{"formula": "interstitially incorporated Zn in amorphous La₂Si₂O₇", "case": "charge +1, Fermi level at mid-gap, mean over cells' lowest sites", "xc": "DD-PBE0 on r²SCAN geometries", "remark": "not checked against measurements; a learned potential made the glass; charge or spin leaves the guest in some cells", "solution energy (against a free Zn atom) [eV]": -0.42}
{"formula": "Nb2N", "sg": "P-31m", "case": "Sn on N's site, the lowest of the inequivalent sites", "xc": "RPBE on r²SCAN geometries", "remark": "not checked against measurements", "solution energy (against bulk Sn and N2) [eV]": 8.34}
{"formula": "SiTi", "sg": "Pnma, orthorhombic", "case": "bound P–vacancy pair, with the vacancy on the Si site,, P next to 2 Si and 7 Ti, including the vacancy's formation, P taken from P2 gas, removed Si referred to the pure element", "xc": "PBEsol on rescaled r²SCAN geometries", "remark": "not checked against measurements", "solution energy (without zero-point energy) [eV]": -1.65, "solution energy (with zero-point energy from r2SCAN) [eV]": -1.62}
{"formula": "AlMo₃", "sg": "Pm3̄n, cubic", "case": "K atom occupying an Al lattice site (K_Al)", "xc": "PBEsol on r²SCAN geometries", "remark": "not checked against measurements", "solution energy (against bulk K and bulk Al) [eV]": 8.25}
{"formula": "Ni2Si", "sg": "Pnma", "case": "K on Ni's site, the lowest of the inequivalent sites", "xc": "r²SCAN", "remark": "not checked against measurements", "solution energy (against bulk K and bulk Ni) [eV]": 6.48}
{"formula": "CMo", "sg": "P6̄m2, hexagonal", "case": "Ag atom occupying a C lattice site (Ag_C)", "xc": "r²SCAN", "remark": "not checked against measurements", "solution energy (against bulk Ag and diamond) [eV]": 8.96}
{"formula": "Al₂Pt", "sg": "Fm3̄m, cubic", "case": "Hf atom occupying a Pt lattice site (Hf_Pt), rich limits set by the pure elements or spontaneous vacancies, ignoring other compounds", "xc": "PBEsol on r²SCAN geometries", "remark": "not checked against measurements", "solution energy (Pt-rich, Hf from bulk Hf) [eV]": 4.62, "solution energy (Al-rich, Hf from bulk Hf) [eV]": 2.03}
{"formula": "glassy MgAl₂O₄", "case": "one Ar atom, at one cell's lowest site, centred 2.15 Å from the nearest atom of the undisturbed glass, closest contact Ar to O 2.59 Å", "xc": "r²SCAN on r²SCAN+rVV10 geometries", "remark": "not checked against measurements; a learned potential made the glass; bonds of the glass change", "solution energy (from the free gas, negative if bound) [eV]": 2.27}
{"formula": "interstitially incorporated Ir in amorphous InGaZnO₄", "case": "charge +3, Fermi level at mid-gap, mean over cells' lowest sites", "xc": "DD-PBE0 on r²SCAN geometries", "remark": "not checked against measurements; a learned potential made the glass; charge or spin leaves the guest in some cells; an electronic state is unsure", "solution energy (against a free Ir atom) [eV]": -7.05}
{"formula": "Al₂Cu", "sg": "I4/mcm, tetragonal", "case": "Sc atom occupying a Cu lattice site (Sc_Cu), rich limits set by the pure elements or spontaneous vacancies, ignoring other compounds", "xc": "r²SCAN", "remark": "not checked against measurements", "solution energy (Cu-rich, Sc from bulk Sc) [eV]": 1.70, "solution energy (Al-rich, Sc from bulk Sc) [eV]": 1.22}
{"formula": "Zr", "sg": "P6₃/mmc, hexagonal", "case": "C–vacancy complex, C next to 6 Zr, including the vacancy's formation, C taken from CH4 with release of H2", "xc": "PBEsol on rescaled r²SCAN geometries", "remark": "not checked against measurements; a site further from the vacancy may bind it more", "solution energy (without zero-point energy) [eV]": 1.84, "solution energy (with zero-point energy from r2SCAN) [eV]": 1.28}
{"formula": "interstitially incorporated Sb in amorphous AlN", "case": "charge +1, Fermi level at mid-gap, mean over cells' lowest sites", "xc": "PBEsol on r²SCAN geometries", "remark": "not checked against measurements; a learned potential made the glass; the glass settled further in some cells", "solution energy (against bulk Sb) [eV]": 1.95, "solution energy (against a free Sb atom) [eV]": -1.15}
{"formula": "Si₃Ti₅", "sg": "P6₃/mcm, hexagonal", "case": "Cd atom occupying a Si lattice site (Cd_Si), rich limits set by the pure elements or spontaneous vacancies, ignoring other compounds", "xc": "PBEsol on r²SCAN geometries", "remark": "not checked against measurements", "solution energy (Ti-rich, Cd from bulk Cd) [eV]": 0.77, "solution energy (Si-rich, Cd from bulk Cd) [eV]": 3.01}
{"formula": "one additional Ga atom in a densified amorphous SiO₂ network", "case": "charge +2, Fermi level at mid-gap, mean over cells' lowest sites", "xc": "PBEsol on r²SCAN geometries", "remark": "not checked against measurements; the glass is a bond-switching model", "solution energy (against bulk Ga) [eV]": 3.55, "solution energy (against a free Ga atom) [eV]": 0.48}
{"formula": "WN", "sg": "Pm-3m", "case": "interstitial Nb", "xc": "RPBE on r²SCAN geometries", "remark": "not checked against measurements", "solution energy (against bulk Nb) [eV]": -0.55}
{"formula": "NTa₂", "sg": "P3̄1m, trigonal", "case": "Cd atom occupying a N lattice site (Cd_N), the lowest of the inequivalent sites", "xc": "r²SCAN", "remark": "not checked against measurements", "solution energy (against bulk Cd and N2) [eV]": 10.39}
{"formula": "additional Pt atom in F-doped silica glass (SiOF) with 7% F", "case": "charge 0, mean over cells' lowest sites", "xc": "DD-PBE0 on r²SCAN geometries", "remark": "not checked against measurements; the glass is a bond-switching model", "solution energy (against a free Pt atom) [eV]": -0.88}
{"formula": "CoSi₂", "sg": "Fm3̄m, cubic", "case": "Cd atom occupying a Si lattice site (Cd_Si)", "xc": "PBEsol on r²SCAN geometries", "remark": "not checked against measurements", "solution energy (against bulk Cd and bulk Si) [eV]": 2.67}
{"formula": "amorphous Hf2Si2O5N2", "case": "one H2O molecule, at one cell's lowest site, centred 2.21 Å from the nearest atom of the undisturbed glass, closest contact H to O 1.48 Å", "xc": "r²SCAN on r²SCAN+rVV10 geometries", "remark": "not checked against measurements; a learned potential made the glass; for the intact gas, which may also react with the glass", "solution energy (from the free gas, negative if bound) [eV]": -1.10}
{"formula": "N₃Nb₄", "sg": "I4/mmm, tetragonal", "case": "B interstitial (Bᵢ), most stable site, B next to 6 Nb, B taken from B2H6 with release of H2", "xc": "RPBE on rescaled r²SCAN geometries", "remark": "not checked against measurements", "solution energy (without zero-point energy) [eV]": -0.68, "solution energy (with zero-point energy from r2SCAN) [eV]": -0.99}
{"formula": "interstitially incorporated Ca in amorphous Zn₂SiO₄", "case": "charge 0, mean over cells' lowest sites", "xc": "PBEsol on r²SCAN geometries", "remark": "not checked against measurements; a learned potential made the glass; charge or spin leaves the guest in some cells; the glass settled further in some cells", "solution energy (against bulk Ca) [eV]": -3.18, "solution energy (against a free Ca atom) [eV]": -5.29}
{"formula": "TiC", "sg": "Fm-3m", "case": "interstitial In", "xc": "r²SCAN", "remark": "not checked against measurements; it pushes an atom of C off its site", "solution energy (against bulk In) [eV]": 9.21}
{"formula": "NiSi₂", "sg": "Fm3̄m, cubic", "case": "Ca atom occupying a Si lattice site (Ca_Si), rich limits set by the pure elements or spontaneous vacancies, ignoring other compounds", "xc": "optB86b-vdW on r²SCAN geometries", "remark": "not checked against measurements", "solution energy (Ni-rich, Ca from bulk Ca) [eV]": 0.42, "solution energy (Si-rich, Ca from bulk Ca) [eV]": 0.91}
{"formula": "MoSi₂", "sg": "I4/mmm, tetragonal", "case": "Co atom occupying a Mo lattice site (Co_Mo), rich limits set by the pure elements or spontaneous vacancies, ignoring other compounds", "xc": "PBEsol on r²SCAN geometries", "remark": "not checked against measurements; may not be converged with the cell's size", "solution energy (Mo-rich, Co from bulk Co) [eV]": 1.83, "solution energy (Si-rich, Co from bulk Co) [eV]": 0.03}
{"formula": "additional Sc atom in F-doped silica glass (SiOF) with 7% F", "case": "charge 0, mean over cells' lowest sites", "xc": "HSE06 on r²SCAN geometries", "remark": "not checked against measurements; the glass is a bond-switching model", "solution energy (against a free Sc atom) [eV]": -2.65}
{"formula": "TaSi2", "sg": "P6222", "case": "Hf on Ta's site", "xc": "PBEsol on r²SCAN geometries", "remark": "not checked against measurements", "solution energy (against bulk Hf and bulk Ta) [eV]": -0.11}
{"formula": "interstitially incorporated Rh in amorphous ZrO₂", "case": "charge +1, Fermi level at mid-gap, mean over cells' lowest sites", "xc": "PBEsol on r²SCAN geometries", "remark": "not checked against measurements; a learned potential made the glass", "solution energy (against bulk Rh) [eV]": 1.66, "solution energy (against a free Rh atom) [eV]": -5.01}
{"formula": "interstitially incorporated W in amorphous Ga₂O₃", "case": "charge +5, Fermi level at mid-gap, mean over cells' lowest sites", "xc": "HSE06 on r²SCAN geometries", "remark": "not checked against measurements; a learned potential made the glass; charge or spin leaves the guest in some cells", "solution energy (against a free W atom) [eV]": -11.16}
{"formula": "interstitially incorporated Zn in amorphous ZrB₂", "case": "relaxed from the largest voids, mean over sites", "xc": "RPBE on r²SCAN geometries", "remark": "not checked against measurements; a learned potential made the glass", "solution energy (against bulk Zn) [eV]": 0.71}
{"formula": "AlSc", "sg": "Pm3̄m, cubic", "case": "bound S–vacancy pair, with the vacancy on the Al site,, S next to 1 Al and 4 Sc, including the vacancy's formation, S taken from S2 gas, removed Al referred to the pure element", "xc": "PBEsol on rescaled r²SCAN geometries", "remark": "not checked against measurements", "solution energy (without zero-point energy) [eV]": -1.22, "solution energy (with zero-point energy from r2SCAN) [eV]": -1.19}
{"formula": "interstitially incorporated Pd in amorphous TiB₂", "case": "relaxed from the largest voids, mean over sites", "xc": "RPBE on r²SCAN geometries", "remark": "not checked against measurements; a learned potential made the glass; the glass settled further at some sites; an estimate, as the glass settled further at some sites", "solution energy (against bulk Pd) [eV]": -0.28}
{"formula": "Al₃Ni₂", "sg": "P3̄m1, trigonal", "case": "Cu atom occupying a Ni lattice site (Cu_Ni)", "xc": "r²SCAN", "remark": "not checked against measurements", "solution energy (against bulk Cu and bulk Ni) [eV]": 0.79}